| formula | case | functional | remark | result |
|---|---|---|---|---|
| conversion of adsorbed TiF4 and adsorbed AlI2 into adsorbed AlFI2 and adsorbed TiF3 on Al-terminated Al3Ti(110) | - | harmonic transition-state theory on r²SCAN+rVV10//rev-vdW-DF2 | the same calculation in rev-vdW-DF2 missed its lab check on barriers | log10 of the forward rate constant in s⁻¹ at 200 °C, per site at unit coverages 5.7; log10 of the forward rate constant in s⁻¹ at 300 °C, per site at unit coverages 7.0; log10 of the forward rate constant in s⁻¹ at 400 °C, per site at unit coverages 7.9 |
| free-standing (101) slab of polar orthorhombic (Pca21) ZrO2 with 8 cation layers | c as polar axis, peroxo groups on both surfaces from 3 additional O per 37 Å² on each | r²SCAN+rVV10 | not checked against measurements | average nearest-neighbour bond length in cation plane 7 starting from the polarisation's positive face 2.127 Å; average nearest-neighbour bond length in cation plane 8 starting from the polarisation's positive face 2.158 Å |
| a-InGaZnO4 (low density, 4.75 g/cc) | Ga atom (bonded to 4 O; 2.39 Å from the defect) at interstitial H (charge -1; as a hydroxyl; nearest metals Ga at 2.4 Å, In at 2.5 Å, In at 2.6 Å, In at 2.8 Å and Ga at 3.0 Å) | r2SCAN meta-GGA | such values missed their lab check; a learned potential made the glass; it may ionize in a larger cell; metals trap two of the electrons, and in HSE06 such forms are almost never as stable as charge +1; the sign means little, as η is near 1 | ⁷¹Ga QCC (C_Q) -12.2 MHz; EFG asymmetry parameter η 0.99 |
| F_i at the (211) twin in C11b WSi2 | most favorable segregation site, 1 solute per 0.85 nm² | r2SCAN meta-GGA | - | minimum F-Si distance from the solute 1.69 Å; minimum F-W distance from the solute 2.14 Å; Bader charge on the F solute atom -0.94 e; volume of the Voronoi polyhedron around the F solute 12.0 Å^3 |
| O vacancy with added F near the amorphous Al2O3/amorphous InGaZn4O7 interface | 1.0 Å into the a-InGaZn4O7 from interface 1 | HISS | one site in one model; not checked against measurements | fluorine binding energy (positive when bound, relative to the free atom) for a charge-conserving reaction at q = +1 6.44 eV; energy released on binding a free F atom, with the Fermi level at the conduction-band minimum of amorphous InGaZn4O7 5.32 eV |
| the gas-phase dissociative electron attachment e⁻ + MoO2(NEt2) → MoO(NEt2) + O⁻ | - | B2GP-PLYP-D3(BJ)//ωB97X-D3(BJ) | not checked against measurements | thermodynamic threshold (T = 0 K) 5.49 eV |
| gas-phase reaction AuCl(C2Me2) → AuCl + butyne | C2Me2: 2-butyne, butyne: 2-butyne | CCSD(T)//PBE0-D3(BJ) | - | bond strength as the dissociation enthalpy at T = 298 K 197.9 kJ/mol |
| SO2 on an initially clean TiO2(101) surface, anatase polymorph | not dissociated, surface concentration 0.86E14 cm-2 | r²SCAN+rVV10 | - | length of the shortest adsorbate-to-surface O-Ti bond 2.09 Å; length of the shortest adsorbate-to-surface S-O bond 1.66 Å; largest Δd(S-O) on adsorption 0.084 Å |
| adsorbed WO2I2 on W(110) | - | optB88-vdW//rev-vdW-DF2 | the same calculation in rev-vdW-DF2 missed its lab check; some starts fell apart, so it may be short-lived | E_ad (negative = bound) -5.29 eV; energy of formation from W(s), HI(g), H2O(g) and H2(g) -6.41 eV |
| gas-phase dissociative ionization e⁻ + AlCl2(OPh) → AlCl(OPh)⁺ + Cl + 2 e⁻ | - | B2GP-PLYP-D3(BJ)//ωB97X-D3(BJ) | not checked against measurements | thermodynamic threshold (T = 0 K) 12.34 eV |
| Si-O bond breaking by F⁻(aq) in SiO2 modeled as a Si(OH)F2-OSiH3 cluster | 1 M etchant, 3 more waters treated explicitly, associative channel | DLPNO-CCSD(T)/CBS//B3LYP-D4 plus ωB97M-V/SMD solvation | this method missed its lab check; no saddle was found, so a constrained structure stands in for it | Gibbs energy of activation Δ‡G for TS1 measured from the isolated reactants (formation of the Si-F bond, 25 °C) 37.9 kJ/mol |
| gas-phase reaction Ag(Me-amd) + H2O → Ag(OH) + HMe-amd | Me-amd: N,N'-dimethylacetamidinato | ωB97M(2)//PBE0-D3(BJ) | not checked against measurements | reaction enthalpy ΔH_r at T = 298 K 52.0 kJ/mol |